First-principles data

According to ωB97X-D3(BJ), gaseous BCl2(NSi2H6)⁻ (doublet, anion of: dichloro(disilylamino)borane) (remark: the ion is at best metastable) has a highest Hirshfeld atomic spin density on any Cl atom of 0.11 and a Hirshfeld spin population on the disilylamido ligand of 0.23.
At the ωB97X-D3(BJ) level, gaseous SiCl3(NEtMe)⁻ (doublet, anion of: trichloro(ethylmethylamino)silane) shows a highest Hirshfeld atomic spin density on any Cl atom of 0.20 and an ethylmethylamido Hirshfeld spin population of 0.05.
According to ωB97X-D3(BJ), gaseous HfCl4(AsH3)⁻ (doublet, anion of: (arsine)tetrachlorohafnium) has a highest Hirshfeld atomic spin density on any Cl atom of 0.07 and a Hirshfeld spin population on the arsine ligand of 0.18.
According to ωB97X-D3(BJ), gaseous HfCl4(NCMe)⁺ (doublet, cation of: (acetonitrile)tetrachlorohafnium) has a highest Hirshfeld atomic spin density on any Cl atom of 0.51 and a Hirshfeld spin population on the acetonitrile ligand of 0.00.
At the ωB97X-D3(BJ) level, gaseous HfCl4(C2H4)⁻ (doublet, anion of: tetrachloro(ethylene)hafnium) shows a highest Hirshfeld atomic spin density on any Cl atom of 0.03 and a Hirshfeld spin population on the ethylene ligand of 0.64.